Calculated properties

VSi2O6 (space group C2/c) was studied in r2SCAN+U, where its D_calc equals 3.30 g cm⁻³ and its ΔE vs. competing phases equals 64 meV atom⁻¹.